crystal  symmetry  case  theory  remark  highest optical phonon frequency at Γ [cm^-1]
C$_{10}$H$_{4}$Br$_{2}$N$_{4}$S$_{4}$  P2$_{1}$/c  under an applied pressure of 2 GPa  r2SCAN+D3(BJ)  without LO-TO splitting  3250